Calculated properties

Compound & Case & Functional & Remark & Centroid of the O K-edge X-ray absorption spectrum between 528 and 548 eV, broadened by 1 eV, aligned to the experimental peak of ZnO and averaged over 16 sites [eV] & Lowest O K-edge XAS centroid among 16 sites (528–548 eV window, 1 eV broadening, aligned to the experimental peak of ZnO) [eV] & O K-edge NEXAFS centroid position over 528–548 eV, highest among 16 sites, after broadening by 1 eV and aligning to the peak measured for ZnO [eV] & 1σ of the O K-edge XANES centroid (N = 16 sites) [eV] & Center of gravity of the O K-edge absorption between 528 and 548 eV, averaged over the 3 sites with 2 Ga and 2 Zn nearest neighbors (1 eV broadening, calibrated against the experimental ZnO peak) [eV] & Intensity-weighted mean energy of O K-edge absorption in the 528–548 eV range, averaged over the 5 sites where the absorber bonds to 1 In, 1 Ga and 1 Zn, with spectra broadened by 1 eV and calibrated to the measured peak of ZnO [eV] \\
\hline
a-InGaZnO$_{4}$ (cooling rate 3 K/ps) & O atom (of those within 4 Å) whose 1s level changes most at an O vacancy (charge 0) & r2SCAN with a full core hole & such values missed their lab check; a learned potential made the glass; some sites include a lasting rearrangement of the glass & 538.53 & 537.95 & 539.08 & 0.31 & 538.39 & 538.67 \\